Relaxed structures from a DFT study of Au on B's site at the B core of the 90° Shockley partial in BAs (F-43m)

They can include metastable forms and reference structures, such as a clean host or a free molecule. Learned potentials proposed many of the starting structures, and made any amorphous part.

The defect in the dipole's cell (As288AuB287, charge +1, net moment 1 μB), relaxed in r2SCAN:
576
Lattice="16.5858 -16.6472 0.0114 18.557 16.6472 -0.0169 0 0 13.5337" pbc="T T T"
As 17.314 -14.201 0.021
B 19.223 -13.484 0.018
As 13.288 -11.447 0.019
As 19.144 -11.416 0.014
B 15.239 -10.741 0.019
B 21.06 -10.691 0.007
As 9.289 -8.671 0.024
As 15.211 -8.662 0.017
As 21.038 -8.641 0.007
B 11.271 -7.977 0.008
B 17.168 -7.967 0.014
As 17.194 -5.892 0.015
As 22.991 -5.915 0.003
B 24.936 -5.262 0.019
B 13.297 -5.191 0.014
B 19.155 -5.201 0.01
B 7.271 -5.121 0.025
As 24.969 -3.21 0.03
As 13.397 -3.109 0.014
As 19.241 -3.127 0.01
As 6.969 -3.022 0.032
B 3.185 -2.417 0.026
B 15.393 -2.421 0.012
B 21.209 -2.447 0.001
As 15.587 -0.345 0.021
B 0.967 0.359 0.029
B 17.569 0.351 0.004
B 6.624 0.5 0.039
As 17.797 2.423 0.008
As 29.993 2.376 0.018
As 12.059 2.522 0.014
B 25.824 3.019 0.037
B 19.786 3.12 0.006
B 31.934 3.124 0.011
B 13.996 3.162 0.005
As 25.85 5.139 0.019
As 14.072 5.216 0.006
As 19.891 5.196 0.007
B 16.017 5.896 0.004
B 21.875 5.881 0.01
B 27.841 5.85 0.009
As 10.25 7.973 -0.008
As 16.049 7.957 0.006
As 21.906 7.97 0.009
B 12.189 8.631 0.014
B 17.991 8.657 0.003
B 23.88 8.666 0.016
As 12.182 10.671 0.031
As 17.97 10.729 0.002
As 23.856 10.772 0.011
B 14.102 11.369 -0.004
B 19.907 11.435 0.003
As 19.816 13.512 0.002
B 15.934 14.177 -0.007
B 26.908 -2.585 0.109
Au 9.26 -2.181 0.075
As 2.964 -0.325 0.058
B 11.601 0.515 0.26
As 27.213 -0.589 0.412
B 9.934 0.496 0.916
As 29.487 -0.559 1.545
As 9.297 2.538 1.518
B 7.354 5.973 1.643
As 14.402 -14.216 1.711
B 16.326 -13.5 1.713
As 16.235 -11.429 1.709
As 22.025 -11.375 1.694
B 12.26 -10.791 1.711
B 18.169 -10.728 1.707
As 12.249 -8.685 1.711
As 18.14 -8.658 1.704
As 23.93 -8.645 1.678
B 8.297 -7.953 1.715
B 14.224 -7.979 1.712
B 20.081 -7.958 1.701
B 25.875 -8.007 1.694
As 25.876 -5.978 1.705
As 14.254 -5.888 1.716
As 20.103 -5.895 1.701
As 8.311 -5.821 1.713
B 10.354 -5.231 1.724
B 16.233 -5.198 1.71
B 22.052 -5.218 1.697
As 22.121 -3.151 1.698
As 4.182 -3.092 1.742
As 16.325 -3.119 1.715
B 29.7 -2.585 1.696
B 24.071 -2.491 1.714
B 12.504 -2.405 1.739
B 18.306 -2.426 1.702
As 18.492 -0.352 1.691
As 24.241 -0.407 1.683
B 20.491 0.344 1.667
B 33.221 0.346 1.684
B 14.699 0.354 1.723
As 14.9 2.431 1.7
As 20.747 2.413 1.69
As 3.617 2.469 1.705
B 28.868 2.983 1.706
B 16.863 3.122 1.7
B 22.782 3.079 1.693
B 5.488 3.225 1.692
B 11.166 3.272 1.672
As 28.828 5.121 1.699
As 16.963 5.194 1.697
As 22.86 5.172 1.698
As 11.194 5.288 1.685
B 24.861 5.839 1.719
B 13.135 5.919 1.695
B 18.926 5.891 1.697
As 13.154 7.96 1.703
As 18.963 7.966 1.697
As 24.882 7.963 1.708
B 15.085 8.648 1.697
B 20.922 8.665 1.698
As 15.068 10.704 1.697
As 20.902 10.748 1.698
B 16.988 11.415 1.694
B 22.855 11.468 1.706
As 16.908 13.483 1.688
B 18.814 14.201 1.694
As 18.603 16.292 1.697
B 27.805 -5.324 1.754
As 27.8 -3.296 1.799
As 10.552 -3.195 1.818
B 6.115 -2.334 1.769
As 12.734 -0.312 1.762
B 3.936 0.394 1.763
As 26.738 2.316 1.777
As 5.998 -0.231 1.853
B 26.195 0.285 1.939
As 9.843 -0.268 3.013
B 8.335 3.277 3.244
B 9.446 -2.333 3.321
As 32.269 -0.386 3.343
B 23.308 0.307 3.345
B 30.229 0.309 3.317
As 8.324 5.301 3.308
As 17.321 -14.202 3.404
B 19.227 -13.484 3.406
As 13.283 -11.456 3.402
As 19.145 -11.42 3.398
B 15.237 -10.748 3.4
B 21.062 -10.709 3.393
As 9.286 -8.685 3.408
As 15.212 -8.668 3.402
As 21.037 -8.657 3.391
B 11.273 -8.001 3.419
B 17.168 -7.971 3.397
B 22.97 -7.979 3.376
As 11.303 -5.91 3.425
As 17.196 -5.896 3.399
As 22.977 -5.941 3.386
B 24.918 -5.319 3.39
B 13.289 -5.186 3.42
B 19.154 -5.201 3.394
B 7.311 -5.106 3.407
As 24.933 -3.3 3.397
As 30.636 -3.213 3.408
As 19.24 -3.13 3.392
As 7.296 -2.972 3.389
B 3.159 -2.425 3.419
B 15.396 -2.416 3.426
B 21.199 -2.444 3.387
As 21.357 -0.368 3.371
As 2.951 -0.334 3.414
As 15.567 -0.34 3.44
B 0.979 0.36 3.389
B 11.786 0.382 3.423
B 17.574 0.353 3.408
As 17.801 2.424 3.391
As 23.716 2.366 3.415
As 29.961 2.383 3.378
As 12.023 2.466 3.365
As 6.452 2.569 3.386
B 13.973 3.133 3.386
B 19.793 3.117 3.385
B 31.922 3.113 3.379
As 25.843 5.13 3.437
As 14.06 5.199 3.386
As 19.894 5.196 3.386
B 27.839 5.837 3.4
B 16.009 5.885 3.387
B 21.88 5.881 3.388
B 10.247 5.958 3.37
As 16.044 7.949 3.387
As 10.251 7.986 3.384
As 21.914 7.974 3.388
B 12.193 8.63 3.399
B 17.986 8.652 3.388
B 23.891 8.678 3.394
As 12.188 10.664 3.42
As 17.966 10.723 3.386
As 23.886 10.791 3.389
B 14.099 11.378 3.396
B 19.901 11.428 3.388
As 19.803 13.503 3.389
B 15.931 14.178 3.378
As 13.397 -3.09 3.45
B 26.828 -2.596 3.506
B 25.812 3.009 3.478
B 6.908 0.571 3.678
As 26.516 -0.593 3.811
B 8.558 0.546 4.378
As 24.23 -0.564 4.929
As 9.182 2.512 4.914
B 33.211 0.344 5.046
B 7.365 5.955 5.026
As 14.386 -14.221 5.09
B 16.317 -13.508 5.094
As 16.23 -11.436 5.093
As 22.031 -11.382 5.087
B 12.287 -10.768 5.101
B 18.165 -10.734 5.09
As 12.268 -8.683 5.101
As 18.137 -8.665 5.089
As 23.936 -8.652 5.062
B 8.291 -7.967 5.098
B 14.233 -7.975 5.096
B 20.075 -7.967 5.082
B 25.874 -7.992 5.084
As 25.876 -5.961 5.095
As 14.265 -5.891 5.1
As 20.095 -5.909 5.084
As 8.294 -5.844 5.096
B 27.809 -5.31 5.123
B 16.241 -5.199 5.094
B 22.038 -5.24 5.077
B 10.288 -5.145 5.087
As 22.093 -3.191 5.078
As 4.215 -3.118 5.087
As 16.345 -3.122 5.101
As 10.311 -3.024 5.083
B 24.03 -2.578 5.074
B 29.657 -2.509 5.087
B 6.157 -2.366 5.083
B 12.365 -2.359 5.128
B 18.32 -2.425 5.09
As 18.504 -0.35 5.092
As 29.475 -0.414 5.056
B 20.481 0.35 5.072
B 3.832 0.377 5.114
B 14.583 0.367 5.14
As 14.885 2.435 5.087
As 20.734 2.42 5.083
As 3.626 2.466 5.083
B 16.859 3.12 5.08
B 22.751 3.1 5.085
B 28.949 3.085 5.098
B 5.508 3.222 5.084
B 11.123 3.166 5.05
As 11.172 5.227 5.058
As 16.962 5.194 5.08
As 22.848 5.184 5.086
As 28.878 5.172 5.089
B 13.118 5.893 5.078
B 18.926 5.887 5.079
B 24.846 5.86 5.104
As 13.145 7.943 5.086
As 18.963 7.962 5.078
As 24.873 7.968 5.091
B 15.082 8.633 5.078
B 20.921 8.657 5.08
As 15.07 10.688 5.078
As 20.902 10.74 5.077
B 16.987 11.414 5.077
B 22.854 11.448 5.079
As 16.911 13.486 5.074
B 18.819 14.2 5.078
As 18.616 16.291 5.058
As 27.797 -3.278 5.16
As 5.787 -0.283 5.159
As 12.5 -0.269 5.231
As 26.984 2.348 5.167
B 27.527 0.306 5.328
As 8.668 -0.273 6.397
B 8.338 3.254 6.647
B 9.135 -2.332 6.681
As 21.439 -0.377 6.728
As 32.346 -0.379 6.747
B 23.488 0.308 6.701
B 30.406 0.303 6.716
As 23.755 2.376 6.746
As 8.319 5.282 6.709
B 10.247 5.941 6.746
As 17.318 -14.205 6.786
B 19.228 -13.491 6.782
As 13.289 -11.455 6.79
As 19.148 -11.421 6.779
B 15.24 -10.745 6.787
B 21.063 -10.695 6.77
As 9.285 -8.677 6.792
As 15.214 -8.666 6.786
As 21.041 -8.644 6.772
B 11.264 -7.975 6.78
B 17.17 -7.969 6.782
B 22.978 -7.963 6.757
As 11.286 -5.867 6.768
As 17.199 -5.895 6.783
As 22.993 -5.916 6.769
B 24.937 -5.262 6.785
B 7.258 -5.167 6.787
B 13.28 -5.182 6.783
B 19.159 -5.2 6.777
As 24.969 -3.211 6.797
As 30.635 -3.229 6.762
As 7.188 -3.076 6.779
As 13.368 -3.095 6.782
As 19.251 -3.127 6.777
B 3.207 -2.424 6.792
B 15.381 -2.417 6.779
B 21.215 -2.447 6.768
As 2.972 -0.335 6.822
As 15.581 -0.342 6.787
B 0.972 0.355 6.793
B 6.731 0.4 6.826
B 17.566 0.352 6.77
As 17.795 2.424 6.774
As 29.992 2.375 6.785
As 6.48 2.494 6.761
As 12.062 2.547 6.784
B 25.823 3.017 6.804
B 19.784 3.12 6.773
B 31.934 3.12 6.78
B 14 3.172 6.772
As 25.848 5.137 6.786
As 14.075 5.222 6.773
As 19.889 5.195 6.773
B 27.84 5.847 6.777
B 16.018 5.9 6.771
B 21.872 5.878 6.777
As 10.251 7.972 6.757
As 16.051 7.96 6.772
As 21.905 7.964 6.776
B 12.189 8.632 6.78
B 17.992 8.658 6.77
B 23.875 8.659 6.782
As 12.182 10.671 6.798
As 17.973 10.729 6.769
As 23.858 10.756 6.776
B 14.101 11.369 6.762
B 19.909 11.433 6.769
As 19.829 13.509 6.768
B 15.929 14.176 6.76
B 26.908 -2.585 6.876
B 11.606 0.562 7.053
As 27.212 -0.589 7.179
B 9.952 0.561 7.742
As 29.486 -0.559 8.311
As 9.321 2.54 8.279
As 22.03 -11.384 8.449
As 23.932 -8.647 8.441
B 10.291 -5.128 8.431
As 10.323 -3.009 8.356
As 24.241 -0.407 8.45
B 20.493 0.345 8.433
B 33.219 0.344 8.448
B 5.496 3.212 8.434
B 11.174 3.301 8.444
B 7.356 5.97 8.399
As 14.402 -14.219 8.477
B 16.325 -13.502 8.476
As 16.236 -11.432 8.475
B 12.259 -10.791 8.477
B 18.169 -10.729 8.469
As 12.247 -8.683 8.471
As 18.142 -8.659 8.469
B 8.294 -7.958 8.485
B 14.223 -7.978 8.475
B 20.082 -7.957 8.464
B 25.875 -8.007 8.459
As 25.876 -5.978 8.471
As 14.253 -5.886 8.473
As 20.106 -5.896 8.467
As 8.295 -5.831 8.475
B 27.805 -5.324 8.521
B 16.234 -5.198 8.472
B 22.054 -5.218 8.463
As 22.124 -3.151 8.466
As 4.235 -3.098 8.488
As 16.333 -3.118 8.467
B 29.698 -2.585 8.463
B 24.073 -2.491 8.482
B 6.197 -2.355 8.508
B 12.415 -2.356 8.453
B 18.312 -2.425 8.462
As 18.494 -0.352 8.455
As 12.736 -0.284 8.528
B 3.939 0.383 8.52
B 14.703 0.364 8.49
As 26.737 2.316 8.545
As 14.901 2.438 8.467
As 20.747 2.414 8.457
As 3.624 2.462 8.463
B 28.868 2.983 8.474
B 16.865 3.125 8.467
B 22.782 3.079 8.46
As 28.828 5.121 8.467
As 16.965 5.196 8.464
As 22.859 5.171 8.465
As 11.202 5.305 8.454
B 24.86 5.839 8.487
B 13.14 5.93 8.462
B 18.927 5.892 8.464
As 13.158 7.967 8.47
As 18.964 7.967 8.463
As 24.879 7.961 8.475
B 15.088 8.652 8.464
B 20.923 8.665 8.465
As 15.07 10.707 8.464
As 20.907 10.748 8.464
B 16.989 11.416 8.459
B 22.861 11.462 8.467
As 16.907 13.483 8.45
B 18.812 14.2 8.452
As 18.6 16.29 8.457
As 27.799 -3.296 8.566
As 6.002 -0.257 8.607
B 26.195 0.285 8.707
As 9.848 -0.229 9.782
B 8.324 3.288 9.987
B 21.061 -10.707 10.147
B 22.97 -7.98 10.14
As 11.289 -5.856 10.134
As 13.392 -3.077 10.146
B 9.433 -2.291 10.065
As 21.357 -0.368 10.138
As 32.27 -0.386 10.109
B 23.308 0.307 10.112
B 30.229 0.309 10.083
B 0.971 0.36 10.149
As 29.962 2.383 10.145
As 12.026 2.479 10.132
As 6.435 2.588 10.138
B 31.922 3.113 10.145
As 8.322 5.31 10.072
B 10.247 5.965 10.139
As 19.804 13.502 10.14
B 15.931 14.178 10.142
As 17.318 -14.201 10.165
B 19.223 -13.482 10.161
As 13.283 -11.455 10.166
As 19.143 -11.418 10.159
B 15.237 -10.748 10.164
As 9.285 -8.674 10.174
As 15.212 -8.667 10.164
As 21.037 -8.656 10.152
B 11.264 -7.969 10.157
B 17.168 -7.971 10.161
As 17.196 -5.896 10.161
As 22.978 -5.941 10.152
B 24.919 -5.319 10.157
B 13.285 -5.171 10.164
B 19.154 -5.201 10.158
B 7.311 -5.093 10.176
As 24.934 -3.3 10.165
As 30.636 -3.213 10.174
As 19.24 -3.13 10.156
As 7.297 -2.958 10.185
B 3.161 -2.425 10.154
B 15.397 -2.411 10.157
B 21.199 -2.444 10.153
As 2.938 -0.334 10.164
As 15.575 -0.337 10.199
B 11.793 0.397 10.203
B 17.579 0.354 10.172
As 17.803 2.426 10.157
As 23.717 2.367 10.182
B 25.813 3.011 10.246
B 13.977 3.139 10.156
B 19.794 3.119 10.152
As 25.844 5.133 10.205
As 14.063 5.204 10.153
As 19.895 5.197 10.154
B 27.84 5.843 10.169
B 16.012 5.888 10.155
B 21.881 5.883 10.155
As 10.251 7.99 10.152
As 16.046 7.951 10.154
As 21.915 7.976 10.155
B 12.194 8.633 10.167
B 17.987 8.653 10.154
B 23.892 8.682 10.162
As 12.188 10.665 10.188
As 17.967 10.724 10.151
As 23.887 10.795 10.157
B 14.1 11.379 10.162
B 19.901 11.429 10.151
B 26.829 -2.596 10.274
B 6.855 0.591 10.394
As 26.516 -0.593 10.578
B 8.498 0.601 11.056
As 10.505 -3.056 11.671
As 24.229 -0.564 11.696
As 9.176 2.574 11.678
As 22.019 -11.364 11.846
As 23.935 -8.649 11.829
B 20.075 -7.967 11.847
As 20.094 -5.909 11.85
B 22.037 -5.241 11.844
B 10.32 -5.14 11.839
As 22.09 -3.192 11.845
As 4.166 -3.11 11.837
B 24.028 -2.578 11.841
B 12.458 -2.365 11.85
B 18.314 -2.425 11.85
B 6.077 -2.332 11.837
As 29.476 -0.414 11.823
B 33.21 0.345 11.812
B 20.482 0.35 11.838
As 20.735 2.421 11.85
As 3.606 2.478 11.843
B 16.862 3.12 11.848
B 5.484 3.249 11.834
B 11.128 3.174 11.82
As 11.174 5.235 11.827
As 16.963 5.194 11.847
B 13.12 5.895 11.846
B 18.927 5.887 11.846
B 7.361 5.958 11.791
As 18.963 7.963 11.846
B 15.083 8.633 11.846
B 20.921 8.659 11.847
As 15.071 10.688 11.845
As 20.899 10.741 11.844
B 16.988 11.414 11.842
B 22.849 11.456 11.843
As 16.912 13.487 11.837
B 18.821 14.202 11.836
As 18.616 16.293 11.823
As 14.386 -14.22 11.856
B 16.317 -13.506 11.859
As 16.229 -11.434 11.858
B 12.284 -10.757 11.859
B 18.165 -10.732 11.854
As 12.264 -8.665 11.851
As 18.136 -8.663 11.854
B 14.232 -7.969 11.855
B 25.873 -7.991 11.853
B 8.297 -7.945 11.87
As 25.875 -5.96 11.863
As 14.262 -5.885 11.852
As 8.306 -5.806 11.864
B 27.809 -5.31 11.89
B 16.239 -5.197 11.853
As 27.798 -3.278 11.927
As 16.335 -3.121 11.852
B 29.659 -2.509 11.854
As 18.504 -0.35 11.857
As 5.73 -0.246 11.896
B 3.792 0.393 11.868
B 14.598 0.367 11.904
As 26.985 2.349 11.934
As 14.89 2.435 11.853
B 22.753 3.103 11.852
B 28.951 3.087 11.865
As 22.851 5.188 11.853
As 28.879 5.176 11.854
B 24.849 5.866 11.872
As 13.146 7.945 11.854
As 24.878 7.979 11.859
As 12.531 -0.276 11.984
B 27.528 0.306 12.095
As 8.495 0.015 13.037
B 8.316 3.267 13.421
B 22.977 -7.962 13.526
As 11.307 -5.878 13.534
As 30.638 -3.229 13.529
As 21.437 -0.377 13.496
As 32.349 -0.378 13.515
B 23.488 0.308 13.468
B 30.408 0.304 13.484
As 23.756 2.377 13.513
As 6.429 2.562 13.524
As 8.311 5.296 13.483
B 10.245 5.94 13.516
